Conduction-band electrons in C4H14F5InN2 (Ibam) was studied in HSE06+SOC, where its S (300 K, doping 1e+18 cm⁻³) equals -547 uV/K, its S (300 K, doping 1e+19 cm⁻³) equals -350 uV/K, its S (300 K, doping 1e+20 cm⁻³) equals -166 uV/K and its S (300 K, doping 1e+21 cm⁻³) equals -43 uV/K.
Within r2SCAN+SOC, conduction-band electrons in PbSbO2Cl (Cmcm) is found to have a S (900 K, doping 1e+18 cm⁻³) of -513 uV/K, a S (900 K, doping 1e+19 cm⁻³) of -317 uV/K and a S (900 K, doping 1e+20 cm⁻³) of -143 uV/K.
Conduction-band electrons in Ag3O (P-31m) was studied in r2SCAN+SOC (remark: The undoped crystal's own electrons and holes change the coefficient by 10 μV/K or more up to 10²⁰ per cm³ at 300 K, up to 10²¹ at 600 K and up to 10²¹ at 900 K, and the second set's often at heavier doping and lower temperature too. Those values hang on the overlap, and on giving electrons and holes the same relaxation time. r2SCAN can close a real gap. HSE06 gives these bands no gap), where its S (300 K, doping 1e+18 cm⁻³) equals -7 uV/K, its S (300 K, doping 1e+19 cm⁻³) equals -7 uV/K, its S (300 K, doping 1e+20 cm⁻³) equals -7 uV/K and its S (300 K, doping 1e+21 cm⁻³) equals -15 uV/K.
zinc telluride (P63mc) was studied in r2SCAN+SOC, where its intrinsic electrical conductivity divided by the relaxation time at 900 K equals 0.00016 ×10¹⁸ per Ω m s.
Within HSE06+SOC, SnGeSi2 (I-42d) is found to have a conductivity-to-relaxation-time ratio (undoped, a direction, 600 K) of 0.00056 ×10¹⁸ per Ω m s, a conductivity-to-relaxation-time ratio (undoped, a direction, 900 K) of 0.027 ×10¹⁸ per Ω m s, a σ_c/τ (undoped, 600 K) of 0.00041 ×10¹⁸ per Ω m s and a σ_c/τ (undoped, 900 K) of 0.022 ×10¹⁸ per Ω m s.
Ba3Sr9Al4O16F4 (P422) (at a temperature of 300 K) was studied in r2SCAN, where its 50% thermal conductivity accumulation frequency at 100 nm grain size equals 80 cm-1 and its 90% thermal conductivity accumulation frequency at 100 nm grain size equals 379 cm-1.
LaP3O9 (C2221) was studied in r2SCAN, where its percent change in lattice parameter a per 1% change in volume equals 0.19, its axial strain ε_b (%) at a volume strain of 1% equals 0.31 and its percent change in lattice parameter c per 1% change in volume equals 0.50.
Within r2SCAN+SOC, hole transport in Ba3Te2S (P-3m1) is found to have a (PF/τ)_max (300 K) of 3.2 ×10¹⁰ W/(m K² s), a (PF/τ)_max (600 K) of 13 ×10¹⁰ W/(m K² s) and a (PF/τ)_max (900 K) of 24 ×10¹⁰ W/(m K² s).
Within r2SCAN, strontium dialuminate (C2/c) is found to have an average phonon frequency of the Sr atoms of 136 cm-1, an average phonon frequency of the Al atoms of 482 cm-1 and an average phonon frequency of the O atoms of 490 cm-1.
Within HSE06+SOC, conduction-band electrons in BaAg2GeSe3S (P1) is found to have a S (300 K, doping 1e+18 cm⁻³) of -418 uV/K, a S (300 K, doping 1e+19 cm⁻³) of -225 uV/K, a S (300 K, doping 1e+20 cm⁻³) of -76 uV/K and a S (300 K, doping 1e+21 cm⁻³) of -33 uV/K.
Electrons in KNaThF6 (P-3) was studied in HSE06+SOC, where its S (600 K, doping 1e+18 cm⁻³) equals -676 uV/K, its S (600 K, doping 1e+19 cm⁻³) equals -478 uV/K, its S (600 K, doping 1e+20 cm⁻³) equals -286 uV/K and its S (600 K, doping 1e+21 cm⁻³) equals -125 uV/K.
Within r2SCAN+rVV10 and r2SCAN, ordered CdTe0.2S0.8 (I-4m2) (remark: signs depend on the cell's orientation) is found to have a piezoelectric matrix element e15 (stress-charge form) of -0.24 C/m2 and a piezoelectric matrix element e31 (stress-charge form) of -0.28 C/m2.